Calculated properties

r2SCAN gives a Cu substitutional on Cd in CdTe (in the q = -1 charge state) an average partial charge from Bader analysis of 4 tellurium atoms 2.6 Å away from the defect center of -0.55 e and an average partial charge from Bader analysis of 11 cadmium atoms 4.5 Å away from the defect center of 0.60 e.